Computed values

r2SCAN+rVV10 gives an O vacancy near the interface of orthorhombic HfO2(100) on amorphous SiO2 (0.7 Å into the orthorhombic HfO2 from interface 1, total charge 0, reaction: among the atoms of the O vacancy + H2, a step that breaks O-Si and forms Hf-O and Hf-H) (remark: one path at one site in one model; a more direct path may be much lower; a doubtful saddle; no saddle lies above both ends; not checked against measurements) an ETS relative to neutral site + H2(g) of -0.34 eV. RPBE predicts that an O vacancy close to the interface of a HfO2/SiO2 gate stack on Si0.75Ge0.25(001) biaxially strained to match Si (2.6 Å into the amorphous SiO2 from interface 1, the upper (001) face of Si0.75Ge0.25 against SiO2, total charge 0, reaction: among the atoms of Si-Si + H2, a step that breaks H-H and forms Hf-O, Si-H and Si-H) (remark: one path at one site in one model; a more direct path may be much lower; not checked against measurements) has an ETS relative to neutral site + H2(g) of 2.00 eV.